Q: What does r2SCAN on r2SCAN+rVV10 geometries give for intact adsorbed BF3 on clean (-111)-oriented monoclinic ZrO2 surface (areal coverage of 0.75 per square nanometer)?
A: The shift of the vacuum level by the adsorbate (relative to the adsorbate-free surface) is 0.61 eV.

Task: estimate the r2SCAN on r2SCAN+rVV10 geometries result for intact adsorbed H2O on InP(110) (clean surface) (areal coverage of 0.68 per square nanometer).
Answer: shift of the vacuum level by the adsorbate (relative to the adsorbate-free surface) -0.06 eV

Task: estimate the r2SCAN on r2SCAN+rVV10 geometries result for reacted SiMe3(NMe2) (split into C3H9Si (on O) and C3H9N (with CH3 from the slab, with no bond to the surface)) on α-cristobalite SiO2(101) with 4.9 OCH3 per nm² (coverage 0.61 per nm²) (remark: other products may be lower).
Answer: shift of the vacuum level by the adsorbate (relative to the adsorbate-free surface) 0.02 eV

Task: estimate the r2SCAN on r2SCAN+rVV10 geometries result for intact adsorbed RuCpEt(CO)2 on hydroxylated m-HfO2(-111) slab with 2.3 singly coordinated and 2.3 bridge-bonded OH groups per nm² of surface (areal coverage of 0.76 per square nanometer).
Answer: shift of the vacuum level by the adsorbate (relative to the adsorbate-free surface) -0.67 eV